Calculated properties

Ti2SiO6 (C2), -3% uniaxial strain along [001], other dimensions held; PBEsol; mean nearest-neighbour (NN) spacing 1.712 angstrom; d_min(Ti–first shell) 1.801 angstrom; longest Ti bond length in the first coordination shell 1.816 angstrom
Fe4C2AsCl (P-6m2); SevenNet-0 (machine-learned potential); E_f 0.09 eV atom⁻¹
Ga3P2As (P3m1); HSE06; calculated band gap 1.88 eV
In-Pd-Sn compound In2PdSn (P3m1); PBE (remark: doubtful); ⟨v_F⟩ 7.650 10⁵ m/s
vanadium niobium tantalum oxide (VNb2TaO8) (Pm), +4.5% shear strain between [010] and [100]; PBEsol; mean nearest-neighbour (NN) spacing 1.965 angstrom; d_min(V–first shell) 1.945 angstrom; longest V bond length in the first coordination shell 2.044 angstrom
PtCuAl4 (Cmmm); LAK (remark: doubtful: it includes the strain energy of another functional's geometry); E_f -0.33 eV atom⁻¹
titanium oxide (TiO2) (P6222); r2SCANh; calculated band gap 4.79 eV; vs measured: TiO2 (TiO2(B)): band gap = 3.0 eV (n-type)
barium strontium ruthenium oxide (BaSrRu2O6) (P4/mmm), -0.5% biaxial strain in the (100) plane; PBEsol; spin polarization near the Fermi level 5.60 %; strain energy 0.925 meV/atom; average in-plane stress (tensile positive) -1.869 GPa